Formula & Case & Functional & Remark & Ge-O distance at the transition state (a bond that the reaction forms) [Å] & Ge-H distance at the transition state (a bond that the reaction forms) [Å] & Scissile O–H bond length in the transition structure [Å] & Scissile Ge–Ge bond length in the transition-state geometry [Å] & Lower bound for the imaginary wavenumber at the transition state [1/cm] \\
\hline
Si$_{0.5}$Ge$_{0.5}$(100)(2×1) with two H per dimer (one on each atom) & etch step (*Ge)(*Si)(*SiH)Ge(OH) + H2O(g) → (*Si)(*SiH)Ge(OH)2 + *GeH (H2O breaking the Ge-Ge back bond), at the Ge that starts bonded to O at 1.81, Si at 2.40, Si at 2.47 and Ge at 2.45 Å, whose 2.45 Å bond breaks, 1.22 nm² cell & r2SCAN+rVV10 & one random arrangement of the alloy & 1.93 & 1.81 & 1.21 & 3.35 & 791 \\